Calculated properties

the sublimation 1/2 In2(C7H16NO2)2(Me)4(s) → InC9H22NO2(g) (C7H16NO2 has SMILES COCCNCC(C)(C)[O-]) (molecular solid, P-1, 2 f.u. per primitive cell, assumed isostructural with the aluminum analogue) was studied in r²SCAN+rVV10//rev-vdW-DF2 (remark: the same calculation in rev-vdW-DF2 missed its lab check on differences between like compounds), where its static sublimation energy without vibrational contributions equals 151.6 kJ mol⁻¹ and its sublimation enthalpy at 298 K from the static energy with a −2RT correction equals 146.6 kJ mol⁻¹. An O atom (bonded to 3 In and 1 Zn; 3.75 Å from the defect) at interstitial H (charge -1; as a hydroxyl; nearest metals Zn at 2.2 Å, In at 2.3 Å, In at 2.4 Å, In at 2.6 Å and Zn at 2.7 Å) in non-crystalline In-Zn oxide of metal composition In:Zn = 2:1 was studied in r2SCAN meta-GGA (remark: such values missed their lab check; a learned potential made the glass; it may ionize in a larger cell; metals trap two of the electrons, and in HSE06 such forms are almost never as stable as charge +1; includes a lasting rearrangement of the glass), where its electric quadrupole coupling constant C_Q of the O-17 nucleus equals 2.05 MHz and its η<sub>Q</sub> equals 0.39.